Simulation summary

B on the Al site (B(Al)) in zincblende AlP (zero net charge) was studied in DFT-PBEsol, where its distance from B to P (the 4 nearest P) equals 2.07 Å and its stretching force constant between B and P (the 4 nearest P) equals 4.7 eV/Å².